{"compound": "MnP-type palladium monogermanide", "method": "DFT (PBEsol)", "D(E) averaged from about 0.4 eV below to about 0.4 eV above E_F [states/eV per atom]": 0.273}
{"compound": "scandium niobium boride ScNbB2", "space_group": "#26", "system": "neutral Sc monovacancy (V_Sc), 32-site supercell", "method": "DFT (PBE)", "D(E) averaged from about 0.4 eV below to about 0.4 eV above E_F [states/eV per atom]": 0.546}
{"compound": "TiMoS2Te2", "space_group": "#156", "system": "Bi dopant on a Ti site (Bi_Ti), 1 of 4 replaced", "method": "r2SCAN meta-GGA", "D(E) averaged from about 0.4 eV below to about 0.4 eV above E_F [states/eV per atom]": 0.331}
{"compound": "HfTh3Pd12 intermetallic", "space_group": "#164", "method": "r2SCAN+D3(BJ)-ATM", "D(E) averaged from about 0.4 eV below to about 0.4 eV above E_F [states/eV per atom]": 0.213}
{"compound": "ordered GeTe0.5S0.5Se", "system": "neutral antisite S on the Ge sublattice (S_Ge) (next to 2 S and 4 Se) in a sheet, 36-site supercell", "method": "r2SCAN meta-GGA", "D(E) averaged from about 0.4 eV below to about 0.4 eV above E_F [states/eV per atom]": 0.271}
{"compound": "zirconium niobium oxide ZrNbO4", "space_group": "#115", "method": "DFT (PBE)", "remark": "doubtful", "D(E) averaged from about 0.4 eV below to about 0.4 eV above E_F [states/eV per atom]": 0.500}
{"compound": "InAlNSb", "space_group": "#156", "system": "neutral antisite In on the Sb sublattice (In_Sb), 36-site supercell", "method": "r2SCAN meta-GGA", "D(E) averaged from about 0.4 eV below to about 0.4 eV above E_F [states/eV per atom]": 0.175}
{"compound": "CsCl-type LiHg", "space_group": "Pm-3m", "method": "r2SCAN meta-GGA", "D(E) averaged from about 0.4 eV below to about 0.4 eV above E_F [states/eV per atom]": 0.300}